- (11-20)-oriented rhombohedral TiNbMo4Ru2 surface (space group R-3m), thickness t = 4.4 Å: HSE06 (remark: doubtful: it includes the strain energy of another functional's geometry) E_surf 2.49 J/m^2
- (11-20)-oriented tr6-calcium disilicide surface, thickness t = 7.7 Å: mBEEF (remark: doubtful: it includes the strain energy of another functional's geometry) E_surf 0.99 J/m^2
- (11-20)-oriented hexagonal Ca3SeC3 surface (space group P-6m2), thickness t = 8.1 Å: PBEsol E_surf 0.79 J/m^2
- Hg5S2Te3 (space group I-4m2), (100) surface, 8.9 Å film: PBEsol (remark: doubtful: the cells may differ in a second way, such as a distortion that only some of them made, so their differences needn't come from the stated change) E_surf 0.16 J/m^2
- (110)-oriented tetragonal CaRhP surface (space group I41md), thickness t = 10.2 Å: r2SCAN E_surf 1.12 J/m^2
- (100)-oriented tetragonal Y2ScIn2 surface (space group P4/mbm), thickness t = 15.6 Å: HSE06 (remark: doubtful: it includes the strain energy of another functional's geometry) E_surf 1.42 J/m^2
- (010)-oriented monoclinic ThTlTe2Br surface (space group P21/m), thickness t = 4.4 Å: r2SCAN E_surf 0.28 J/m^2
- (110)-oriented orthorhombic K3NbSe2Te2 surface (space group Fmm2), thickness t = 20.2 Å: PBEsol E_surf 0.19 J/m^2
- WMo2Ge6 (space group Fmmm), (001) surface, 14.0 Å film: LDA (remark: doubtful: it includes the strain energy of another functional's geometry) E_surf 2.01 J/m^2
- (100)-oriented orthorhombic CoPTe surface (space group Pca21), thickness t = 5.8 Å: r2SCAN E_surf 0.78 J/m^2
- Nb2RhCo2 (space group P4/mbm), (100) surface, 6.7 Å film: SevenNet-0 (machine-learned potential) E_surf 2.02 J/m^2
- (010)-oriented orthorhombic CaMgAuIn surface (space group Cmc21), thickness t = 10.4 Å: r2SCAN E_surf 0.76 J/m^2
- (11-20)-oriented trigonal La3GeS2 surface (space group P-3m1), thickness t = 8.5 Å: r²SCAN+SOC (remark: doubtful: it includes the strain energy of another functional's geometry) E_surf 1.10 J/m^2
- (110)-oriented tetragonal Y3PdZn2 surface (space group P4/mmm), thickness t = 9.9 Å: LDA (remark: doubtful: it includes the strain energy of another functional's geometry) E_surf 1.25 J/m^2
- (100)-oriented tetragonal Hf4Ru3Ir surface (space group I4/mmm), thickness t = 9.1 Å: HISS (remark: doubtful: it includes the strain energy of another functional's geometry) E_surf 2.39 J/m^2
- (100)-oriented monoclinic Ru3Co3Ni2Al4 surface (space group P2/m), thickness t = 18.2 Å: r2SCAN (remark: doubtful) E_surf 2.18 J/m^2